PBEsol predicts that Si substituting for Cu at the coincidence interface of Al-terminated θ-CuAl2(001) with N-terminated WC-type TaN(0001) (one solute atom per 1.08 nm², matched at 3:15 surface cells, rotated by 15°, TaN strained by 0.1% and -3.7%) (remark: the same calculation in r2SCAN missed its lab check; an idealized interface, with no sites tried inside the TaN; may depend strongly on the coverage; the conductor would break within itself first; the fracture surfaces are metastable) has a ΔW_sep per solute atom (Rice-Wang), solute on the CuAl2 fracture surface, negative for embrittlement of -0.04 eV.